First-principles data

Calculations on a free-standing (110) slab of tetragonal (P42/nmc) Hf0.5Zr0.5O2 with 6 cation layers (indexed on a 3.6 × 3.6 × 5.2 Å cell, Hf and Zr in alternate planes, with 1 NH3 taken up on each face per 26 Å² cell) with r²SCAN+rVV10 (remark: not checked against measurements; it may have no barrier to the lower form; only metastable) yield a distance between cation planes 1 and 2, counting inward from the surface (average of top and bottom faces) of 2.569 Å, a distance between cation planes 2 and 3, counting inward from the surface (average of top and bottom faces) of 2.502 Å and a distance between cation planes 3 and 4, counting inward from the surface (average of top and bottom faces) of 2.594 Å.
Calculations on a peroxo defect of charge +2 arising from hole self-trapping in noncrystalline In-Ga oxide (In:Ga molar ratio 3:1) (on atoms within a few Å of an O site at the top of the valence band, originally bonded to In at 2.03 Å, In at 2.05 Å, In at 2.21 Å, Fermi level at the conduction band minimum, against the perfect film) with HISS (remark: a learned potential made the glass; not checked against measurements, and a related check on crystals missed; one site in one model) yield an E_form, charge state +2 of 3.31 eV.
With DD-PBE0 on r²SCAN geometries, we obtain for interstitially incorporated Mo in amorphous In2O3 (charge 0, mean over cells' lowest sites) (remark: not checked against measurements; a learned potential made the glass; charge or spin leaves the guest in some cells; an electronic state is unsure) a formation energy with μ_Mo set to the energy of an isolated Mo atom of -5.23 eV.
Calculations on gaseous [(CuI)2]⁻ (doublet, rearranged, anion of: copper monoiodide dimer) with ωB97X-D3(BJ) yield a zero-point vibrational energy of 0.048 eV.
Calculations on the aqueous cleavage of the Ga-O bond of Ga(OH)2(H2O)-OSn(OH)3 (a cluster model of an oxide of In, Ga, Zn or Sn, such as IGZO or ITO) by H2O2 (keeping its O-O bond) (3 further explicit waters, etchant at 1 mol/L, a path on which the metal first binds the new group) with ωB97M-V/SMD//B3LYP-D4 (remark: this method missed its lab check; includes the metal's uptake of water; the metal may hold too few waters; forms with a further bridge, which can be much lower, were left out) yield a G(reactant complex) − G(separated reactants) at 25 °C of -50.6 kJ/mol, a free energy of TS1 (Ga–O formation with H transfer) relative to the isolated reactants at 25 °C of -20.6 kJ/mol, a G(intermediate) − G(separated reactants) at 25 °C (bond intact, new non-aqua ligand on the metal) of -59.7 kJ/mol, a Gibbs free energy of TS2 (Ga–O bond cleavage) relative to the separated reactants at 25 °C of -0.5 kJ/mol and a relative Gibbs energy of the post-reaction complex (25 °C, separated reactants as zero) of -23.9 kJ/mol.
Calculations on the gas-phase reaction SiCpMe3 → SiMe3 + Cp with a collision-limit estimate on CCSD(T)//PBE0-D3(BJ) (remark: not checked against measurements) yield an upper limit of log10 k∞ (k∞ in s⁻¹) at 200 °C of -15.8, an upper limit of log10 k∞ (k∞ in s⁻¹) at 300 °C of -9.6 and an upper limit of log10 k∞ (k∞ in s⁻¹) at 400 °C of -5.3.
Calculations on one Cu atom on free-standing pristine monolayer h-BN, at 2% biaxial tension with HSE06+rVV10 on r²SCAN+rVV10 geometries (remark: the same calculation in r2SCAN+rVV10 missed its lab check) yield an E_sheet + E_free atom − E_sheet+atom at the most stable site of 0.28 eV and an ETS − E_free atom for penetration through the sheet of 6.34 eV.
With r2SCAN, we obtain for an O atom (bonded to 2 In and 2 Zn; 3.09 Å from the defect) at an O vacancy (charge +2; the missing O was bonded to 3 In; nearest metals In at 1.9 Å, In at 2.1 Å, In at 2.6 Å, Zn at 2.9 Å and Zn at 3.3 Å) in amorphous InZnO_x (In/Zn = 1/1) (remark: such values missed their lab check; a learned potential made the glass) a ¹⁷O quadrupole coupling constant (C_Q) of 3.16 MHz and an asymmetry parameter of the nuclear quadrupole interaction of 0.60.
With r2SCAN, we obtain for the point defect S_C in 4H-SiC (space group P63mc) (on the hexagonal site of C, net spin 0 μB at charge +2 and 1 μB at charge +1) (remark: such barriers missed their lab check, and real ones can be far lower) a ΔEb for hole capture, q = +1 (classical, from potential energy curves along the configuration coordinate) of 0.78 eV.
With scalar-relativistic MP2, we obtain for a neutral Li atom interacting with a neutral Ar atom in vacuum (lowest electronic state found, classical scattering by the repulsive part of the potential, by centre-of-mass energy) (remark: not checked against measurements) a transport cross-section σtr at E = 100 eV of 1.69 Å², a transport cross-section σtr at E = 300 eV of 0.738 Å², a transport cross-section σtr at E = 1000 eV of 0.274 Å² and a transport cross-section σtr at E = 3000 eV of 0.0871 Å².
Calculations on an O vacancy holding one H in amorphous In-Ga oxide (In:Ga = 1:2) (charge +1, with H bonded to Ga at 1.70 Å, Ga at 1.79 Å, and 2.54 Å from the nearest O) with r2SCAN (remark: a learned potential made the glass; this method's wavenumbers just missed their lab check) yield a highest H vibrational frequency in the harmonic approximation of 1514 cm^-1 and a QB(H) of -0.50 e.
With ωB97X-D3(BJ), we obtain for gaseous GeCl3(NiPr2)⁺ (doublet, cation of: trichloro(diisopropylamino)germane) a zero-point vibrational energy of 5.471 eV.
With r²SCAN on r²SCAN+rVV10 geometries, we obtain for a C atom (in CO; bonded to O, and to 3 Mo of the surface) of the adsorbed product of the step CoCp(CO)2 → Co(C5H5)(CO)* + CO* on uncovered (110) face of molybdenum (coverage 0.89 per nm²) (remark: the product may have lower forms) a Bader effective charge of carbon in the ground state of 0.02 e, a Bader charge of C with the core hole (hole charge included) of -0.56 e and a Bader electrons gained by the adsorbate upon core-hole creation (overestimates the charge transfer) of 1.11.
With rev-vdW-DF2, we obtain for MoBr2 adsorbed on Si-terminated hexagonal MoSi2(10-11) (remark: some starts fell apart, so it may be short-lived) a smallest bond length between Mo of the adsorbate and Si of the surface of 2.31 Å, a d_min(Mo_ads-Mo_surf) of 2.63 Å, a smallest bond length between Br of the adsorbate and Si of the surface of 2.35 Å and a r_max(Mo–Br), adsorbate-internal bonds of 2.90 Å.
Calculations on an O vacancy decorated with NH near the interface of amorphous HfO2 on amorphous In2O3 (1.0 Å into the amorphous HfO2 from interface 1) with r2SCAN (remark: one site in one model; a lower structure may be missing; not checked against measurements) yield a NH binding energy referenced to the isolated radical (EF at the conduction band edge EC of amorphous In2O3, positive if favorable) of 3.29 eV.
With RPBE, we obtain for Cu(111) with Pd in a quarter of its top layer (remark: the added element's arrangement is assumed) an electron work function of 4.7 eV.
Calculations on an O vacancy near the interface of HfO2 on GaN(0001) (2.5 Å into the amorphous HfO2 from interface 1, the Ga face, (0001), of GaN against HfO2, at a site bonded to 3 Hf, Fermi level at the VBM of GaN, against O2 molecules) with HISS (remark: one site in one model; a lower structure may be missing; not checked against measurements) yield an E_form(q = +2) of -2.49 eV.
With PBEsol ΔSCF on r²SCAN+rVV10 geometries, we obtain for an N atom (in C8H25N4Zr; bonded to 2 C and Zr; one of 2 alike) of reacted Zr(NMe2)4 (turned into C8H25N4Zr (with H from the slab, on Hf and O)) on a-HfO2 (6.7 OH/nm²) (coverage 0.84 per nm²) (remark: not checked against measurements; one small patch, and a learned potential made the glass; other products may be lower) a N 1s binding energy shift with respect to N bound to 2 C and one Zr in gas-phase TDMAZr of -0.46 eV.
Calculations on a carbon dangling bond with three silicon back bonds near the interface between SiO2 and the polar surfaces of 4H-SiC (0.8 Å into the 4H-SiC from interface 2, the C face, (000-1), of 4H-SiC against SiO2, total charge 0, reaction: C-H → bare C + H on a nearby anion) with HISS (remark: one path at one site in one model; the same calculation in HSE06 missed its lab check) yield a ΔE‡ (forward) of 2.92 eV, a barrier height for the reverse reaction of 0.22 eV and a reaction energy (negative = exothermic) of 2.70 eV.
With B3LYP-D4/C-PCM, we obtain for transition state 3 of the Si(OH)3-NHCH3 + OH⁻ reaction in water (Si–N scission pathway, cluster model of SiCN) (3 further explicit waters, etchant at 1 mol/L, associative path; at this point: H transfer) an internuclear distance of the scissile Si–N bond to the leaving group of 2.054 Å and a magnitude of the imaginary vibrational frequency of 828 cm^-1.
With LAK ΔSCF on r²SCAN geometries, we obtain for an In atom (with a share of the trapped electrons; neighbours O at 2.12, 2.16, 2.18 and 2.46 Å; nearest metal Ga at 2.67 Å; 1.44 Å from the defect) at an O vacancy (charge 0; the missing O was bonded to 1 In, 2 Ga and 1 Zn; nearest metals In at 1.4 Å, Ga at 1.8 Å, Zn at 2.5 Å, Ga at 2.5 Å and Ga at 3.5 Å) in amorphous phase of In-Ga-Zn-O with 1:2:1 cation stoichiometry (remark: not checked against measurements; a learned potential made the glass) an indium 3d core-level binding energy minus its mean value in the film without defects of -0.09 eV.
With r2SCAN, we obtain for the point defect P_N in beta-Si3N4 (charge +2, C3 symmetry) a P–N bond length at the defect of 1.849 Å and a total spin moment m_spin of 0 μB.
Calculations on a Ga atom (bonded to 5 O; to 4 O without the defect; 3.78 Å from the defect) at an O vacancy (charge 0; the missing O was bonded to 2 In and 1 Zn; nearest metals In at 1.6 Å, In at 1.7 Å, Zn at 2.2 Å, Ga at 3.2 Å and Zn at 3.3 Å) in amorphous InGaZnO4 of low density (5.24 g/cm³) with LAK on r²SCAN geometries (remark: such values missed their lab check; a learned potential made the glass) yield a ⁷¹Ga quadrupolar coupling constant C_Q of 18.4 MHz.
With r²SCAN-D4//ωB97X-D3(BJ), we obtain for the gas-phase dissociative electron attachment e⁻ + Mo(NtBu)2(NMe2) → Mo(NtBu)2⁻ + NMe2 (remark: not checked against measurements) a thermochemical threshold at 0 K of 2.24 eV.
With DD-r²SCAN, we obtain for Sb_Ge-v_Ge in diamond-cubic Ge (net spin 1 μB at charge -2 and 0 μB at charge -3) (remark: less sure for a partly filled level; depends on the cell's size; from an extrapolated curve; such barriers missed their lab check, and real ones can be far lower) a ΔEb for hole capture, q = -3 (classical, from potential energy curves along the configuration coordinate) of 2.35 eV.
Calculations on Si_Al-v_O in α-Al2O3 (charge -2, spin 1/2, about C1 symmetry, nucleus: O with 4 Al at 1.87 to 1.94 Å, 3.36 Å from the atom with the most spin) with HSE06 yield a smallest-magnitude principal value of the ¹⁷O hyperfine tensor of -15.0 MHz, a ¹⁷O A-tensor eigenvalue of intermediate magnitude of -15.1 MHz, a ¹⁷O HFC principal value Aii (greatest in magnitude) of -21.4 MHz and a core spin-polarisation contribution to A_iso(¹⁷O) of 1.32 MHz.
Calculations on the point defect Rh_C in cubic diamond (C) (in its lowest form at each charge) with DD-r²SCAN (remark: the spin is unsure) yield a relaxation volume (charge state -1, electron reservoir at the VBM) of 12.8 Å³, a ΔV_rel (q = -1, EF = EC) of 11.9 Å³, a minimum dE_f/dε over defect orientations for biaxial tensile strain in the (001) plane, q = -1, EF at the VBM of -816 meV/%, a max. slope of formation energy vs. (001) biaxial tensile strain across orientational variants of the defect, q = -1, EF = VBM of -597 meV/%, a strain sensitivity of the defect formation energy under [110] uniaxial tensile stress, signed minimum over orientations (q = -1, Fermi level at VBM) of -575 meV/% and a max. dE_f/dε over orientations (uniaxial stress ∥ [110], tensile ε > 0, q = -1, EF = E_VBM) of -232 meV/%.
With r²SCAN + dilute-defect thermodynamics, we obtain for the point defect v_Pt in Pt2Al3 (space group P-3m1) (remark: this method missed its lab check on diffusion in compounds) an E_f^eff (300 °C, stoichiometric) of 1.63 eV, an apparent defect formation energy at 300 °C, 0.2 at.% excess Al of 0.53 eV and an apparent defect formation energy at 300 °C, 0.2 at.% excess Pt of 3.12 eV.
Calculations on the band of the O-H stretch of hydrogen-bonded OH2 bonded to Ga (the 4th highest in wavenumber of 5 such; 2 modes per cell) on GaN(0001), with OH on three in four of the top Ga atoms and H2O on the rest (1.0 nm² cell) with rev-vdW-DF2 (remark: not checked against measurements; the slab has an unscreened polarization field) yield an IR intensity per cell with the field normal to the surface of 2.2 km/mol.
Calculations on an ordered monolayer of the phosphonic acid C10H6F17O3P (R-PO(OH)2 → RPO3H* + H*, R = 1H,1H,2H,2H-perfluorodecyl, H* on a surface anion) on adsorbate-free anatase TiO2(101) (2.58 molecules per nm², 1 per cell) with rev-vdW-DF2 (remark: this kind of calculation missed its lab check; such changes were mostly too negative) yield a coating-induced vacuum level shift without band bending of 0.01 eV.
With r²SCAN-D4//PBE0-D3(BJ), we obtain for gaseous Cr(PF3)5 an E(triplet) − E(singlet) of 41.5 kJ/mol.
Calculations on Hf substituting for Zr in free-standing monolayer 1T-ZrSe2 with rev-vdW-DF2 (remark: a lower bound, as the guest's own compounds aren't counted; not checked against measurements) yield an E_form (neutral, Zr-rich, hcp Hf reservoir) of 0.07 eV and an E_form (neutral, Se-rich, hcp Hf reservoir) of -3.82 eV.